According to HSE06, C replacing one Si atom near the interface of the SiO2/Si(001) stack after H addition (3.8 angstroms inside the silicon from interface 1) (remark: one site in one model; shallow levels aren't counted) has an equilibrium trap charge state with EF at Ev of Si of 0.00 e and a stable charge q with the Fermi energy at the bottom of the Si conduction band of -1 e.
At the ωB97M-V//ωB97X-D3(BJ) level, the gas-phase dissociative ionization e⁻ + BHMeCl → BHCl + CH3⁺ + 2 e⁻ (remark: not checked against measurements) shows a thermodynamic threshold energy at 0 K of 14.32 eV.
At the r2SCAN+rVV10 level, HBr adsorbed on Si(111), with one CH3 on each top Si atom (coverage 0.87 per nm², intact) shows a net Bader charge of the adsorbate of -0.01 e and a vacuum energy level shift on adsorption of 0.28 eV.
According to r2SCAN, the Σ83 (735)[11-2] symmetric tilt grain boundary in rock-salt TiC (remark: not checked against measurements) has a specific grain boundary energy of 2.83 J/m² and a Vxs/A of 0.24 Å.
At the ωB97M-V/SMD//B3LYP-D4 level, the second transition state in the aqueous oxidation of the Ge-Sn bond of Ge(OH)3-SnH3 (a cluster model of GeSn) by HO2⁻ (3 further explicit waters, etchant at 1 mol/L, multistep oxidation; at this point: Sn-O forms, Ge-Sn breaks, O-O breaks and 2 H transfers) shows a Wiberg index of the scissile Ge–Sn bond to the leaving group of 0.62, a net atomic charge of the germanium centre from intrinsic atomic orbitals of 1.36 e and a leaving-tin IAO charge of 0.56 e.
At the r2SCAN + Boltzmann transport with a constant mean free path level, CaCu5-type YCu5 in P6/mmm (r2SCAN structure) (remark: this method missed its lab check; so anisotropic that a polycrystal's value can lie far from the mean) shows an apparent carrier concentration from the magnitude of the mean Hall coefficient at 295 K of 4.20 ×10²² cm⁻³ and a carrier Hall mobility normalised to a mean free path of 1 nm at 295 K of 1.55 cm2/V·s.
According to RPBE on r2SCAN geometries, Si at the N position in Ti2CN in I4_1/amd (ordered alloy) (remark: not checked against measurements) has a Si impurity formation energy, referenced to bulk Si and N2 of 5.32 eV.
At the PBEsol level, Rh self-diffusion along the coincidence interface of Rh(111) with β-Si3N4(0001) (commensurate 25:3 interface supercell, rotated 30°, Si3N4 strained 2%/2%) (remark: the same calculation in r2SCAN missed its lab check; an idealized interface) shows a migration activation energy of Rh monovacancies along [-101] of 1.34 eV, a migration activation energy of Rh monovacancies along [1-21] of 1.34 eV, a Rh self-interstitial migration energy along [-101] of 2.46 eV and a Rh self-interstitial migration energy along [1-21] of 2.46 eV.
According to RPBE, a ~10 Å melt-quenched Ta2N barrier between hcp Ru(0001) contacts (lowest-energy structure of 3 small-cell samples, stack written from bottom to top, close-packed directions parallel) (remark: the same calculation in r2SCAN missed its lab check; a learned potential made the glass; the film is partly ordered) has a minimum rigid work of separation over all cuts of 3.99 J/m², a relaxed work of separation at the weakest unrelaxed cut of 2.94 J/m², an unrelaxed work of separation of the lower Ru/Ta2N interface of 4.70 J/m² and an unrelaxed separation work between the Ta2N and the overlying Ru of 4.51 J/m².
According to r2SCAN+rVV10, the reaction O-H* + Mo(NtBu)2(NMe2)2 → O-Mo(NtBu)2(NMe2)* + HNMe2 (Mo(NtBu)2(NMe2)2 = bis(tert-butylimido)bis(dimethylamido)molybdenum) at a full inhibitor layer of ethanol (bound by EtOH + OH* → C2H5O* + H2O; 5.4 per nm²) on amorphous Al2O3 with 7.2 OH per nm² (1.11 nm² cell) (remark: not checked against measurements; a surface atom is drawn up, over an unknown barrier; one patch of a glass that a learned potential made; the slab has a lower form) has a reaction energy to the adsorbed products, relative to the separated reactants of 1.08 eV.
According to transition-state theory on rev-vdW-DF2//r2SCAN+rVV10, the reaction AlMe3 → C3H8Al* + H* (by C-H scission; AlMe3 = trimethylaluminium) at a full inhibitor layer of aniline (bound by aniline → C6H6N* + ½ H2; 1.9 per nm²) on bare Ru(0001) (1.57 nm² cell, gas at 10 Pa) (remark: not checked against measurements; an unconfirmed saddle; assumes that the H is carried off; other bonds change too; with estimated vibrations) has a log₁₀ of the net reaction rate per surface site (s⁻¹) at 150 °C, side reactions ignored of 4.5, a log₁₀ of the net reaction rate per surface site (s⁻¹) at 250 °C, side reactions ignored of 4.4 and a log₁₀ of the net reaction rate per surface site (s⁻¹) at 350 °C, side reactions ignored of 4.4.
At the scalar-relativistic Hartree-Fock level, an isolated pair of neutral Te and Hg atoms (lowest electronic state found, spin-unrestricted) (remark: unlike r2SCAN's) shows a net number of unpaired electrons at 0.6 Å of 6, a net number of unpaired electrons at 0.7 Å of 2 and a net number of unpaired electrons at 2.4 Å of 2.
According to HSE06, a vacancy of Ga next to interstitial F in wurtzite GaN in P63mc (charge +1, spin 3/2, about C3v symmetry, nucleus: Ga with 4 N at 1.92 to 1.94 Å, 1.92 Å from the atom with the most spin, mean of 6 alike) (remark: a state with opposed spins is lower; the ground state is unsure; the isotropic part lacks core polarization) has an A_iso(⁶⁹Ga) of -35.2 MHz and a Ga-69 dipolar hyperfine constant A_dip (A∥ = A_iso + 2A_dip) of 0.37 MHz.
According to HSE06 on r2SCAN geometries, an O atom (bonded to 2 In and 1 Ga; 2.79 Å from the defect) at interstitial H (charge -1; as H on metal; nearest metals Ga at 1.6 Å, Ga at 2.4 Å, Ga at 2.7 Å, Ga at 2.8 Å and Zn at 3.4 Å) in amorphous In-Ga-Zn-O (In:Ga:Zn = 1:2:1) (remark: such values missed their lab check; a learned potential made the glass; usually not the lowest form at this charge) has a ¹⁷O C_Q of 5.86 MHz.
According to ωB97M-V//ωB97X-D3(BJ), the gas-phase dissociative ionization e⁻ + ZnEt(OiPr) → ZnEt + OiPr⁺ (rearranged) + 2 e⁻ (remark: not checked against measurements) has a thermodynamic threshold energy at 0 K of 9.31 eV.
According to r2SCAN + spin-orbit coupling + Boltzmann transport with a constant mean free path, YNi4Si in Cmmm (structure optimized with r2SCAN, axes chosen so that b > a > c) (remark: not checked against measurements) has a transverse orbital magnetoresistance Δρ/ρ at Bλ = 100 T nm (averaged over three axes) of 1.5 %, a transverse orbital magnetoresistance Δρ/ρ at Bλ = 1000 T nm (averaged over three axes) of 44 %, a relative resistivity change from orbital motion in a longitudinal magnetic field, averaged over three axes at Bℓ = 100 T nm of 0.87 % and a relative resistivity change from orbital motion in a longitudinal magnetic field, averaged over three axes at Bℓ = 1000 T nm of 23 %.
At the dielectric-dependent range-separated hybrid r2SCAN level, N_Se point defect in suspended monolayer GaSe (remark: such values missed their lab check) shows a charge-state transition level (-1/0) referenced to the VBM of 1.62 eV, a charge-state transition level (-1/0) under the CBM of 2.11 eV and a position of the 0/-1 defect transition level relative to E_vac of -5.17 eV.
At the scalar-relativistic PBE0 level, the Ti + As system (two neutral atoms in free space) (lowest electronic state found, unrestricted calculation) (remark: unlike r2SCAN's) shows a net number of unpaired electrons at 1.6 Å of 1.
At the r2SCAN+rVV10//rev-vdW-DF2 level, CH2C(O)CHC(CH)O adsorbed on the Mo (321) facet (remark: the same calculation in rev-vdW-DF2 missed its lab check) shows a ΔEf (vs. CH4(g), H2O(g), H2(g)) of 2.84 eV.
At the r2SCAN+rVV10 level, polar orthorhombic (Pca21) Hf0.5Zr0.5O2 with Ti on 18.8% of the cation sites (stress-free, one quasi-random Hf13Zr13Ti6O64 cell) (remark: not checked against measurements) shows a mean optical dielectric constant of 5.24.
According to HISS, the Mo interstitial in monoclinic HfO2 in P2_1/c (total spin moment of 1 μB in the +3 charge state and 2 μB in the +2 charge state, with a metastable structure in the +2 charge state) has a mass-weighted atomic displacement between the relaxed +3 and +2 charge states of 4.98 amu^½ Å and a largest atomic displacement between the +3 and +2 charge states of 0.34 Å.
According to ωB97X-D3(BJ), the reactant complex of the gas-phase reaction Hf(CH3O)3Cp + Si(NH2)4 → Hf(CH3O)2(NH2)Cp + Si(NH2)3(OCH3) (singlet; second reactant: a molecular model of an amino group; surface modeled: silicon nitride) has a Si–O separation for the bond created by the reaction of 2.90 Å and a Mayer bond order of the new Si–O bond made by the reaction of 0.03.
At the B3LYP-D4/C-PCM with 12 explicit outer waters level, aqueous [SbCl3(OH)2]²⁻ (square pyramidal, singlet) (remark: a species often fell apart among outer waters) shows a d_avg(Sb–Cl) of 2.876 Å, an average Sb–O distance to the hydroxo ligands of 2.030 Å, a count of donated hydrogen bonds to outer-sphere water of 1 and a no. of H-bonds accepted from outer H₂O of 9.
At the r2SCAN-D4/SMD//B3LYP-D4 level, Si–O bond cleavage in SiF3-OGe(OH)3, a cluster model of oxidized SiGe, via acidic hydrolysis with H3O⁺ in aqueous solution (3 extra explicit H2O, [etchant] = 1 M, associative pathway) (remark: this method missed its lab check; probably too high, as the hydronium must stay beside the bond) shows a largest free energy barrier at 25 °C measured from the reactants or any preceding minimum of 54.4 kJ/mol and a decadic logarithm of the Eyring–Polanyi rate per bond in s⁻¹ at 25 °C with etchant at 1 mol dm⁻³ of 3.3.
At the HSE06 on r2SCAN geometries level, an H atom (neighbours Ga at 1.64 Å (which has 4 O), Zn at 1.76 Å (4 O); nearest O at 2.50 and 2.52 Å) at interstitial H (charge -1; as H on metal; nearest metals Ga at 1.6 Å, Zn at 1.8 Å, Ga at 3.0 Å, Ga at 3.3 Å and Zn at 3.4 Å) in amorphous In-Ga-Zn-O (In:Ga:Zn = 1:3:2) (remark: such values missed their lab check, which had only other elements; a learned potential made the glass; usually not the lowest form at this charge) shows a C_Q(²H) of 0.084 MHz and a quadrupole asymmetry parameter η of 0.17.
At the r2SCAN on r2SCAN+rVV10 geometries level, the reaction B-N + H2 → B-H + H-N of one molecule with one B-N bond in sp²-hybridized amorphous BN (one bond chosen for a low-lying TS, d(B–N) = 1.48 Å, ∠B–N–B = 102° and 143° from this bond, 3 N on the attacked B, 3 B on the leaving N) (remark: barely checked against measurements; the glass is a bond-switching model; probably about 0.2 eV too low, to judge by coupled cluster on molecules; the highest of 3 saddles; the H passes by way of another atom) shows an energy of the activated complex relative to the free gas and the bare glass of 0.30 eV and an activation barrier ΔE‡ referenced to the molecule's most stable precursor state at the bond of 0.36 eV.
At the PBEsol level, a coherent rutile TiO2/SnO2 multilayer with periodic (100) stacking (layers 3 and 3 cation planes thick, unstressed P2 cell, in the ideal rutile frame) (remark: not checked against measurements; undoped rutile TiO2 comes out much too soft) shows an avg. Ti polar shift ∥ a of 0.000 Å, an average b-axis polar displacement of titanium atoms of 0.000 Å and an average polar displacement of Ti along c of 0.186 Å.
According to transition-state theory on RPBE//r2SCAN+rVV10, the etch step (*O)3SiF + H2O(g) + H2O(g) → (*O)2SiF(OH) + *OH + H2O(g) (H2O breaking the Si-O back bond, with a second H2O as the proton's relay) on (101) surface of α-cristobalite SiO2 with a single-silanol density of 4.9 nm⁻² (periodic slab with a lateral area of 1.63 nm²) (remark: r2SCAN+rVV10 missed its lab check on barriers; the products lie above the transition state) has a log10(k/s⁻¹) for barrier crossing from the adsorbed state at 25 °C of -16.8, a log10(k/s⁻¹) for barrier crossing from the adsorbed state at 250 °C of -5.0 and a log10(k/s⁻¹) for barrier crossing from the adsorbed state at 600 °C of 1.2.
At the r2SCAN level, a Zn atom (neighbours O at 1.91, 1.98 and 2.00 Å; nearest metal Zn at 2.84 Å; 2.47 Å from the defect) at an O vacancy (charge +1; the missing O was bonded to 4 Zn; nearest metals Zn at 1.8 Å, Zn at 2.1 Å, Zn at 2.3 Å, Zn at 2.5 Å and Zn at 3.4 Å) in Ga-Zn-O in the amorphous phase (Ga:Zn at. ratio 1:5) (remark: a learned potential made the glass; this form is never the stable one in HSE06) shows a local s spin magnetization inside the PAW sphere of 0.016 electrons, an α minus β p-electron population in the atom's PAW sphere of 0.021 electrons and a d component of the site-projected spin magnetisation (PAW sphere) of 0.014 electrons.
At the HSE06-D3(BJ)//r2SCAN+rVV10 level, the reaction OH* + BuSH → SBu* + H2O (BuSH = butanethiol) on amorphous Ta2O5 with 4.7 OH per nm² (1.27 nm² cell) (remark: not checked against measurements; one patch of a glass that a learned potential made; the slab has a lower form) shows a reaction energy to the adsorbed products, relative to the separated reactants of -0.96 eV, a ΔE, separated reactants → separated products of -0.28 eV and a desorption energy of the gaseous by-product of 0.69 eV.
According to harmonic transition-state theory on RPBE//rev-vdW-DF2, the reaction Rh(CH2CHCHCH)(Cp)* → Rh(Cp)* + CH2CHCHCH* on Rh(111) has a log10 of the forward rate constant in s⁻¹ at 200 °C of 11.5, a log10 of the forward rate constant in s⁻¹ at 300 °C of 11.7, a log10 of the forward rate constant in s⁻¹ at 400 °C of 11.9 and a log10 kb (s⁻¹ per site, unit coverages) at 300 °C of 9.8.
According to LAK with a full core hole on r2SCAN geometries, an O atom (neighbours Zn at 1.92 Å (which has 4 O), Zn at 1.96 Å (4 O), Zn at 2.04 Å (5 O), In at 2.21 Å (5 O)) in In-Zn-O in the amorphous phase (In:Zn at. ratio 1:1) (defect-free quenched configuration #4, spectral broadening 1 eV, measured ZnO peak used as the energy calibration standard) (remark: not checked against measurements; a learned potential made the glass) has an O K-edge absorption cross section at the 1st of 3 peaks of 0.96 Mb, a σ_peak (O K-edge, 2nd of 3 peaks) of 0.83 Mb and a maximum cross-section of the 3rd of 3 peaks in the O K-edge absorption spectrum of 0.58 Mb.